Formula & Symmetry & Functional & ΔH$_f$ [eV/atom] \\
\hline
Y$_2$GaAl$_7$ & C2/m, monoclinic & r2SCAN meta-GGA & -0.37 \\
Mg2TcO4 & Imma & HSE06 hybrid DFT & -2.30 \\
NaCrGe$_2$O$_6$ pyroxene & - & r2SCAN meta-GGA & -2.04 \\
Th$_2$ZrS$_6$ & P$\bar{6}$2m, hexagonal & r2SCAN meta-GGA & -2.06 \\
MnVMoO6 & P1 & r2SCAN meta-GGA & -2.19 \\
BaSrI$_3$ & P3m1, trigonal & r2SCAN+rVV10 & -1.81 \\
LiSrNb$_2$O$_6$F & I$\bar{4}$m2, tetragonal & r2SCAN meta-GGA & -3.10 \\
Li$_3$Sc$_3$Ni$_2$Sn$_3$ & P3m1, trigonal & r2SCAN meta-GGA & -0.55 \\
half-Heusler LuPtBi & - & DFT (PBE) & -0.96 \\
PdCrO$_4$ & Cmcm, orthorhombic & r2SCAN meta-GGA & -1.31 \\
Li2Ti3O6 & P-1 & r2SCAN meta-GGA & -3.00 \\
Rb$_2$AuBi & Cmcm, orthorhombic & r2SCAN+rVV10 & -0.48 \\